Calculated properties

Within SevenNet-l3i5+D3(BJ) (machine-learned potential), C₄Cl₃CoO₄Ge in R3 (at a pressure of 1 GPa) is found to have an average volume per atom of 17.4 Å^3/atom.
CsNaI₂O₆ in Pm was studied in r2SCAN meta-GGA, where its average volume per atom equals 19.4 Å^3/atom.